DFT results

Crystal  Symmetry  Case  Theory  Remark  Result  measured
Mg₃InN₃  P2/m, #10  -  DFT-r2SCAN  -  magnetic moment 0.00 μB/atom  -
Heusler Ru2TiSn  Fm-3m  -  r2SCAN+rVV10  -  formation energy -0.67 eV/atom  -
YSiAsO₆  P312, #149  -  DFT-r2SCAN  -  electronic permittivity by r2SCAN 3.51  -
Hf₆Co₂₃  Fm3̄m, #225  -  DFT-r2SCAN  the magnetic order is undecided  largest atomic moment 2.15 μB; magnetisation 1.04 T; size of the spin polarisation at Fermi level 26 %  saturation moment per atom = 0.523 μB (Th6Mn23 type)
Ti₂N₂BrF  P4/nmm, #129  -  r2SCAN+rVV10  -  magnetic moment 0.00 μB/atom  -
ThPtSi₃  I4mm, #107  -  DFT-r2SCAN  -  magnetic moment 0.00 μB/atom  -
Zr₄CN₃  P3̄m1, #164  -  DFT-r2SCAN  -  volume 12.6 Å³/atom  -
AuAlSnTe₄  C2, #5  -  Boltzmann equation in r2SCAN+rVV10  relaxed again to a volume 9% larger than its try's  share of the lattice thermal conductivity that is tunnelling between modes at 300 K by the Boltzmann equation in r2SCAN 3.27 %; ratio of the best direction's lattice thermal conductivity to the worst's at 300 K by the Boltzmann equation in r2SCAN 3.72; lattice thermal conductivity in its worst direction at 300 K by the Boltzmann equation in r2SCAN 0.52 W/(m K); mean width of the phonons, as a share of their frequency, at 300 K by the Boltzmann equation in r2SCAN 2.43 %; mean lattice thermal conductivity at 300 K by the Boltzmann equation in r2SCAN 1.26 W/(m K)  -
NiCr2O7  Cmcm  temperature: 300  r2SCAN+U  without scattering by spins  lattice thermal conductivity in its best direction at 300 K by the Boltzmann equation in r2SCAN+U 1.94 W/(m K); mean lattice thermal conductivity with one isotope of each element at 300 K by the Boltzmann equation in r2SCAN+U 1.43 W/(m K); lattice thermal conductivity along a at 300 K by the Boltzmann equation in r2SCAN+U 1.94 W/(m K); lattice thermal conductivity along b at 300 K by the Boltzmann equation in r2SCAN+U 1.13 W/(m K); lattice thermal conductivity along c at 300 K by the Boltzmann equation in r2SCAN+U 1.21 W/(m K)  -
PbSc₂O₂  I4/mmm, #139  -  DFT-r2SCAN  -  magnetic moment 0.00 μB/atom  -
Sc₂₀Zr₇N₂₆  R3m, #160  -  DFT-PBEsol  -  volume 11.5 Å³/atom  -
Mn₂ZnAl₆Sb₆Te₃  R3, #146  -  r2SCAN+rVV10  -  formation energy -0.32 eV/atom  -
MgSc5O8  F-43m  -  DFT-r2SCAN  -  resistivity at 300 K 51.6 μΩ cm  -
Ni5SnTe2  I4/mmm  -  r2SCAN+rVV10  -  bulk modulus 54 GPa  -
PtGa₂Te₂  R3̄m, #166  -  DFT-r2SCAN  -  formation energy -0.37 eV/atom  -
W5Mo  Cmmm  (110) surface  r2SCAN+rVV10  -  surface energy 4.17 J/m2  -
AgMg₂AlSe₄  I4̄2m, #121  -  r2SCAN+rVV10  -  shear modulus 17 GPa; Young's modulus 47 GPa  -
iron tellurate  P4₂/mnm, #136  -  r2SCAN+U  -  formation energy -1.51 eV/atom  -
BaSrHgGe  F-43m  -  DFT-r2SCAN  -  formation energy -0.64 eV/atom  -
iron trigallide  P4₂/mnm, #136  -  DFT-r2SCAN  -  computed least direct gap 0.89 eV  -
Y5Ru2Bi  I4/mcm  -  r2SCAN+rVV10  -  highest plasma frequency of any direction 2.73 eV; difference between the highest and the lowest plasma frequency 0.40 eV  -
MgMo2O4  Fd-3m  -  r2SCAN+U  -  lowest optical vibration at Γ in either order 141 cm⁻¹; spin-phonon shift at Γ 107 cm⁻¹  -
Mg₂CdB₂  R3̄m, #166  spin-orbit: if heavy  DFT-r2SCAN  -  logarithmic mean energy of the phonons that couple in r2SCAN, with any correction for spin-orbit coupling 20.0 meV; product of λ and the phonons' mean square energy in r2SCAN, with any correction for spin-orbit coupling 615 meV²  -
MgMoSeO₆  P2₁2₁2, #18  -  DD-r2SCANH with spin-orbit coupling  -  computed band gap 5.46 eV  -